Simulation summary

At the B3LYP-D4/C-PCM with no outer waters level, [Pb(C$_6$H$_4$O$_2$)$_2$]²⁻(aq) (distorted seesaw, singlet, ligand bound by 4 phenolic O; ligand, in any protonation state: catecholate) shows a shortest bond length from Pb to the ligand's phenolic O of 2.331 Å and a longest bond length from Pb to the ligand's phenolic O of 2.435 Å.